optB86b-vdW+SOC predicts that UCuSb2 (100) in P4/nmm, No. 129 (4.3 Å thick) (remark: doubtful: it includes the strain energy of another functional's geometry) has a specific surface energy of 1.0 J/m².
r²SCAN predicts that Fe2Zr2CSi2 (100) in C2/m, No. 12 (7.9 Å thick) (remark: doubtful: it includes the strain energy of another functional's geometry) has a specific surface energy of 2.5 J/m².
LDA gives LaGa3 (001) in C2/m, No. 12 (6.9 Å thick) (remark: doubtful: it includes the strain energy of another functional's geometry) a specific surface energy of 1.2 J/m².
rVV10 predicts that the (0001) surface of Au2Sb in P63/mmc (12.8 Å film) (remark: doubtful: it includes the strain energy of another functional's geometry) has a specific surface energy of 1.2 J/m².
r²SCAN predicts that the (11-20) surface of TlNiGaF6 in P312 (10.4 Å film) has a specific surface energy of 0.5 J/m².
EAM (force field) predicts that the (11-20) surface of hcp Au in P63/mmc (5.7 Å film) has a specific surface energy of 0.9 J/m². As measured, Au (Fm-3m) has a mean surface energy of 1.35 J/m² (solid-vapor interface).
MACE-MPA-0 (machine-learned potential) gives Ag4Cu (0001) in R-3m, No. 166 (11.4 Å thick) a specific surface energy of 0.7 J/m².
r²SCAN+SOC predicts that Zr3Au (110) in P4/mmm, No. 123 (9.0 Å thick) has a specific surface energy of 1.7 J/m².
WC gives AgCuAu2Sn2 (100) in Immm, No. 71 (4.0 Å thick) (remark: doubtful: it includes the strain energy of another functional's geometry) a specific surface energy of 1.0 J/m².
PBEsol predicts that YbCuBi (10-10) in P63mc, No. 186 (15.9 Å thick) has a specific surface energy of 1.1 J/m².
HSE06 gives Zn5STe4 (100) in Imm2, No. 44 (8.4 Å thick) a specific surface energy of 0.3 J/m².
r²SCAN+D3(BJ)-ATM gives BaZn2Sb2 (11-20) in P-3m1, No. 164 (4.5 Å thick) a specific surface energy of 0.5 J/m².
r²SCAN+SOC gives ScW (110) in P4/nmm, No. 129 (9.1 Å thick) (remark: doubtful: it includes the strain energy of another functional's geometry) a specific surface energy of 1.8 J/m².
r²SCAN+rVV10 gives the (100) surface of LaCo2P2 in P4/nmm (6.0 Å film) (remark: doubtful: it includes the strain energy of another functional's geometry) a specific surface energy of 1.5 J/m².
PBEsol predicts that Cs2LaAgI6 (10-10) in P-3m1, No. 164 (7.2 Å thick) has a specific surface energy of 0.1 J/m².
HSE06 gives Hf2MnB2 (101) in P4/mbm, No. 127 (8.7 Å thick) (remark: doubtful: it includes the strain energy of another functional's geometry) a specific surface energy of 2.7 J/m².